DFT results

Compound  Space group  Case  Functional  Remark  Result
ruthenium  P6<sub>3</sub>/mmc  Cl-H complex (off-center substitutional Cl at the Ru site, interstitial H), 96-site cell, pair separation 4.85 Å, no common host neighbours, Cl with 3 and H with 6 Ru neighbours  r²SCAN  not checked against measurements; may include binding to the vacancy beside Cl  binding energy of the complex (positive if association is favoured) -0.028 eV
molybdenum  Im-3m  substitutional-interstitial Ti-B pair (Ti on the Mo site), 108-atom host supercell  PBEsol on rescaled r2SCAN geometries  not checked against measurements; the interaction reaches far, so further shells and periodic images may matter  binding energy E<sub>b</sub> in the most energetically favorable arrangement identified (positive values indicate attraction) 0.084 eV